Computed values

SScSe (P-1), neutral vacancy on the scandium sublattice, supercell size: 36 atoms, reference: pure elements by DFT-PBEsol => formation enthalpy 7.0 eV
GaMgPd5 (P4/mmm), neutral palladium-on-magnesium antisite defect, supercell size: 28 atoms, reference: pure elements by r2SCAN+D3(BJ) => formation enthalpy 1.6 eV
Fr2Se3 (Cc), neutral helium in an interstitial position, 30-atom host supercell, Se-rich regime by PET-MAD-S 1.6 (machine-learned potential) => formation enthalpy 0.3 eV
Ag2Au3In4 (P3m1), neutral indium-on-gold antisite defect (next to 4 Ag and 4 In), supercell size: 36 atoms, reference: pure elements by rMS-RPBEl (remark: doubtful: it includes the strain energy of another functional's geometry) => formation enthalpy 0.5 eV